Simulation summary

When S on N's site next to Zn on Ga's site in wurtzite GaN in P63mc (charge 0, Cs symmetry, atom: the defect's S, with 3 Ga and 1 Zn as neighbours) is calculated with r²SCAN, the single-atom (Einstein) wavenumber (stiffest axis, with all other atoms held) is 389 cm-1, the single-atom (Einstein) wavenumber (middle axis, with all other atoms held) is 385 cm-1 and the single-atom (Einstein) wavenumber (softest axis, with all other atoms held) is 353 cm-1.
We ran r²SCAN-D4/SMD//B3LYP-D4 on the reaction in which H3PO4 cleaves the Zr–N bond of Zr(OH)3-NH2, a model fragment of an oxidised zirconium nitride surface, in an aqueous medium (3 further explicit waters, etchant at 1 mol/L, an alternative to the lowest path found, a path on which the metal first binds the new group) (remark: this method missed its lab check; the metal has fewer neighbors than in many solids, so may react far more easily than its film; the metal may hold too few waters; ωB97M-V's barriers on metals are below measured ones) and found that its Gibbs energy barrier at 25 °C (largest rise from the reactants or any minimum reached first) is 56.5 kJ/mol.
When an O atom (neighbours Ga at 1.79 Å (which has 3 O), Ga at 2.07 Å (5 O), In at 2.13 Å (4 O); 2.61 Å from the defect) at an O vacancy with one H 3.9 Å away (charge 0; as H on metal; the missing O was bonded to 1 In and 2 Ga; the metals nearest to the vacant site are Ga at 1.8 Å, In at 1.8 Å, Ga at 2.3 Å, In at 3.3 Å and Ga at 3.5 Å) in amorphous InGaO_x (In/Ga = 1/5) is calculated with HSE06 on r²SCAN geometries (remark: a learned potential made the glass; this form is never the stable one in HSE06), the net s spin on the atom (in its PAW sphere) is 0.002 electrons and the net p spin on the atom (in its PAW sphere) is 0.060 electrons.
We ran PBEsol on r²SCAN geometries on the recoil ejection of Ir from the surface of bare Ir(111) slab (kick 25° from the outward normal at a random open azimuth to the Ir atom, which has 9 Ir-Ir bonds to the surface and is outermost, 0.76 nm² cell at 0 K) (remark: the same calculation in r2SCAN missed its lab check on differences between elements' cohesive energies) and found that its frozen-atom removal energy (to take neutral Ir far away with every atom frozen) is 10.39 eV.